First-principles data

compound	system	functional	remark	result
O vacancy plus H close to the interface between orthorhombic-phase Hf₀.₅Zr₀.₅O₂(100) and amorphous SiO₂	5.9 Å into the orthorhombic Hf0.5Zr0.5O2 from interface 1	HSE	one site in one model; this method missed its lab check	isotropic Zr-91 hyperfine coupling of the atom with the most spin (charge state 0) 31.5 MHz
V_O near the interface of m-ZrO₂ (001) over amorphous SiO₂	1.8 Å into the monoclinic ZrO2 from interface 2, at a site bonded to 3 Zr	HSE	one site in one model; this method missed its lab check	isotropic Zr-91 hyperfine coupling of the atom with the most spin (charge state +1) -78.2 MHz